Calculations on VSeF$_2$ (space group P2$_1$/c) with r²SCAN+U+rVV10 yield a largest atomic moment of 1.55 μB, a magnetisation of 0.00 T and a lead of parallel spins over the best other order of -17 meV per magnetic atom. Calculations on Ba$_2$Fe$_3$IrAs$_4$ (space group P4/nmm) with r2SCAN yield a largest atomic moment of 2.98 μB, a magnetisation of 0.00 T, a size of the spin polarisation at Fermi level of 0.00 % and a lead of parallel spins over the best other order of -189 meV per magnetic atom. With r2SCAN, we obtain for YV4O8 (space group P21/c) a largest atomic moment of 1.41 μB, a magnetisation of 0.58 T, a size of the spin polarisation at Fermi level of 100 % and a lead of parallel spins over the best other order of 17 meV per magnetic atom. With r²SCAN+U, we obtain for Ti$_2$RuO$_5$ (space group Pmn2$_1$) a largest atomic moment of 1.17 μB, a magnetisation of 0.01 T, a size of the spin polarisation at Fermi level of 25 % and a lead of parallel spins over the best other order of -16 meV per magnetic atom.